Calculated properties

Calculations on ordered GaP0.5As0.5 in P3m1 ((0001) biaxial strain, ε = +3%) with GW (G0W0@PBE) yield a calculated Eg (direct) of 0.900 eV. In the lab, GaP0.5As0.5 (alloy, F-43m) shows a smallest direct gap of 2.04 eV (polycrystal, 1e+17 carriers per cm³, 300 K, electroreflectance). Calculations on the hafnium tin oxide HfSnO4 in Pmma with PET-MAD-S 1.6 (machine-learned potential) yield an atomic volume of 20.3 Å³/atom. Calculations on Sc4InN5 in C2/m with DFT-PBE yield a calculated Eg (direct) of 1.371 eV. With LDA+U, we obtain for the magnesium iron oxide MgFeO3 in R-3 (uniaxial strain ε = +2% along [0001]) a calculated band gap of 0.00 eV.